First-principles data

Ni(tmeda)Cl2 adsorbed on Al/Ni-terminated NiAl(110) precovered with 6.1 Cl per nm², 1.64 nm² cell, tmeda: tetramethylethylenediamine by r2SCAN+rVV10//rev-vdW-DF2 (remark: the same calculation in rev-vdW-DF2 missed its lab check on clean surfaces; the search may have missed a lower arrangement of the layer; may be bound too weakly, as this method favours another spin) -> binding energy to the surface (negative if bound) -1.47 eV, ΔΔE_ads vs. clean surface (positive = weaker binding) -0.03 eV
InGaZnO₄ (amorphous, low density, 5.53 g/cm³), O atom (bonded to 3 In and 1 Zn; 3.19 Å from the defect) at interstitial H (charge -1; as H on metal; nearest metals In at 1.8 Å, In at 2.3 Å, Ga at 3.2 Å, Zn at 3.5 Å and Ga at 3.5 Å) by r2SCAN (remark: such values missed their lab check; a learned potential made the glass; usually not the lowest form at this charge) -> electric quadrupole coupling constant C_Q of the O-17 nucleus -1.84 MHz, EFG asymmetry parameter η 0.69
β-gallium oxide, As_O defect, three-coordinate oxygen site (two Ga_tet neighbors), defect charge -1, As relaxed off-center, electron–phonon scattering not included, 1 × 10²⁰ defects per cm³, isotropic average by PBEsol (partly with r2SCAN force constants) + T-matrix and Boltzmann transport (remark: the same calculation in r2SCAN missed its lab check on dopants that give free carriers; the defect's scattering is probably a little low) -> LTC at 300 K with a 20 nm boundary MFP 4.68 W m-1 K-1, LTC at 300 K with a 100 nm boundary MFP 7.04 W m-1 K-1, LTC at 300 K with a 1000 nm boundary MFP 10.4 W m-1 K-1
reactant complex of the gas-phase ligand exchange Ni(CH2CHCH2)Cp + Al(CH3)3 → Ni(CH3)Cp + Al(CH2CHCH2)(CH3)2, 2S+1 = 1 by r2SCAN-D4//ωB97X-D3(BJ) (remark: not checked against measurements) -> ΔH(298 K) relative to separated reactants -26.7 kJ mol⁻¹
a-In-Ga-Zn-O with an In:Ga:Zn atomic ratio of 2:1:2 by r2SCAN (remark: a learned potential made the glass; sensitive to soft modes) -> ionic part of the static dielectric constant 9.5
clean Co(0001), reaction [C5H14NSi]* + MoO2Cl2 → Cl* + [C5H14NSi]MoO2Cl* at a full inhibitor layer of (dimethylamino)trimethylsilane (bound by SiMe3(NMe2) → SiC5H14N* + ½ H2; 2.0 per nm²), less one molecule per cell,, surface cell area 1.47 nm², p = 10 Pa by transition-state theory on r2SCAN+rVV10 (remark: not checked against measurements; other bonds change too; the product can fall back, so it assumes a further step that takes 1 s; with estimated vibrations) -> log10 of the net rate per site in s⁻¹ at 250 °C, ignoring competing reactions -0.4, log10 of the net rate per site in s⁻¹ at 400 °C, ignoring competing reactions -0.3, log10 of the net rate per site in s⁻¹ at 550 °C, ignoring competing reactions -0.3
N-substituted 4H-SiC (P63mc, 2.08% of Si atoms replaced, dopant density 1.0×10²¹ cm⁻³), uncharged dopants in a regular array, each on a hexagonal site next to 4 carbon atoms, r2SCAN lattice as before doping, 3m symmetry at the dopant, SOC ignored by r2SCAN (remark: not checked against measurements; another form is close in energy, and other methods may prefer it; other states lie between the host-like edges) -> computed doping-induced change in the separation of the host-like conduction and valence band edges 0.064 eV
cuprite cuprous oxide, C_O defect by r2SCAN (remark: this charge state isn't settled) -> nearest-neighbour distance d_NN of C (neighbour: Cu), charge 0 1.80 Å, C dopant offset from the lattice site at q = 0 0.26 Å
[Si(C₂H₃O₂)₂(OH)₃]- (solvent: water), trigonal bipyramidal, singlet, ligand bound by 2 carboxyl O; ligand, in any protonation state: acetate by B3LYP-D4/C-PCM with no outer waters -> min. Si–O bond length (ligand carboxyl O) 1.841 Å, maximum Si–O(carboxyl) bond distance 1.879 Å, length of the shortest Si–OH bond 1.656 Å, longest Si–OH bond length 1.670 Å
CaCu5-type YCu₅ (P6/mmm), r2SCAN-optimized geometry by r2SCAN + spin-orbit coupling -> v_F (Fermi-surface average) 7.08 ×10⁵ m/s
polar o-Hf₀.₅Zr₀.₅O₂ with 6.25% of the cations replaced by Al and 1.56% of the O sites left vacant as compensation, (001) film, -1% epitaxial strain, one Hf₁₅Zr₁₅Al₂O₆₃ SQS supercell by r2SCAN+rVV10 -> average volume per cation 32.74 Å3, avg. polar displacement of anions vs. ideal fluorite lattice sites 0.247 Å, mean biaxial stress (tension positive) -4.4 GPa
single Mo atom on freestanding pristine monolayer 1H-NbS₂, at the top of the penetration barrier by rev-vdW-DF2 -> ΔE_def(sheet) 5.46 eV
β-phase Si₃N₄(0001) covered by 6.0 OH and 6.0 NH per nm², reaction C4H12NOSi* + H* → C4H13NOSi at a full inhibitor layer of bis(dimethylamino)dimethylsilane (bound by SiMe2(NMe2)2 + H* → SiC4H12N* + C2H7N; 2.0 per nm²), 1.50 nm² supercell by transition-state theory on r2SCAN+rVV10 (remark: this method missed its lab check on layers' densities and losses; the products lie above the transition state; the slab has a lower form) -> Arrhenius activation energy of the forward reaction at 250 °C 2.63 eV, log10 of the forward Arrhenius prefactor in s⁻¹ at 250 °C 11.2, log10 of the forward rate coefficient in s⁻¹ at 250 °C -14.2
the reaction CpH* → (Cp)* + H* on Rh(211) by r2SCAN+rVV10//rev-vdW-DF2 (remark: the same calculation in rev-vdW-DF2 missed its lab check; the slab's lower magnetic state isn't used) -> intrinsic activation energy of the surface step, from the adsorbed reactant 0.55 eV, transition-state energy referenced to the vapour-phase reactant -2.58 eV
germanium dangling bond back-bonded to three oxygen atoms near the interface of GeO₂ with Ge(001), 3.7 Å into the amorphous GeO2 from interface 2, total charge 0, reaction: Ge-H + H2O → Ge-OH + H2 by HISS (remark: one path at one site in one model; the products have a lower arrangement; not checked against measurements) -> ΔE of the final state (reference: passivated site alone at q = 0 and free H₂O) 0.23 eV
reaction SiH₃(NCO)(g) + e⁻ → SiH₃⁺(g) + NCO⁻(g) + e⁻ by CCSD(T)//ωB97X-D3(BJ) (remark: not checked against measurements) -> thermochemical threshold E_th(0 K) 9.47 eV
CH₃C(CH₂)NC(CH₃)NC(CH₂)CH₂(ads) → CH₂C(CH₂)NC(CH₃)NC(CH₂)CH₂(ads) + H(ads) on Ni-terminated δ-Ni₂Si(100) (axes b < a < c) by r2SCAN+rVV10//rev-vdW-DF2 (remark: not checked against measurements) -> ΔE of reaction with adsorbates at infinite separation 0.28 eV
amorphous HfO2 with 6.7 OH per nm², MoCl5 adsorbed on a full inhibitor layer of (dimethylamino)trimethylsilane (bound by SiMe3(NMe2) + H* → SiC3H9* + C2H7N; 2.5 per nm²), less one molecule per cell,, 1.19 nm² cell by r2SCAN+rVV10 (remark: one patch of a glass that a learned potential made) -> d(Cl_ads–Hf_surf), shortest 2.75 Å, d(Mo_ads–O_surf), shortest 1.78 Å, height of the precursor's Mo relative to the undisturbed layer's topmost non-H atom -2.8 Å, Bader charge of the adsorbate -0.55 e
the reaction CH2C* → CHC* + H* on Si-terminated Mo3Si(110) by harmonic transition-state theory on optB88-vdW//rev-vdW-DF2 (remark: the same calculation in rev-vdW-DF2 missed its lab check on barriers) -> 200 °C forward rate constant, log10(k/s⁻¹) 1.6, 300 °C forward rate constant, log10(k/s⁻¹) 3.6, 400 °C forward rate constant, log10(k/s⁻¹) 5.0, log10(k_rev/s⁻¹) at 300 °C, per site at unit coverages 8.9
oxygen adatom layer on the RhAl(110) surface exposing both aluminum and rhodium, surface cell area 1.01 nm² by RPBE//rev-vdW-DF2 (remark: not checked against measurements) -> ΔE_f per adsorbate at 1.0 nm^-2 vs. O₂(g), mean -2.49 eV, ΔE_f per adsorbate at 4.0 nm^-2 vs. O₂(g), mean -2.65 eV, ΔE_f per adsorbate at 5.9 nm^-2 vs. O₂(g), mean -2.59 eV, ΔE_f per adsorbate at 7.9 nm^-2 vs. O₂(g), mean -2.55 eV
gas-phase ion-pair formation e⁻ + SiF(OMe)3 → SiF(OMe)2⁺ + OCH3⁻ + e⁻ by PBE0-D3(BJ)//ωB97X-D3(BJ) (remark: not checked against measurements) -> thermochemical threshold E_th(0 K) 10.64 eV
Al(Me-amd)(CH₃)₂ adsorbed on Al/Ir-terminated IrAl(110), Me-amd: N,N'-dimethylacetamidinate by optB88-vdW//rev-vdW-DF2 (remark: the same calculation in rev-vdW-DF2 missed its lab check) -> binding energy to the surface (negative if bound) -2.00 eV, energy of formation from Al(s), CH₄(g), NH₃(g) and H₂(g) 2.29 eV
Nb(CH3NCH2)(N(CH3)2)4 adsorbed on Si-terminated NbSi2(10-12) by rev-vdW-DF2 -> longest C–N bond in the adsorbed species 1.48 Å
Σ = 13 (320) symmetrical tilt boundary about [001] in b.c.c. tantalum by PBEsol (remark: the same calculation in r2SCAN missed its lab check) -> grain boundary energy 1.277 J/m²